DFT (r2SCAN) predicts that TaIrGe [F-43m] has a magnetization M of 0.00 μB/atom. DFT (r2SCAN) predicts that W6Ge [No. 11] has a magnetization M of 0.00 μB/atom.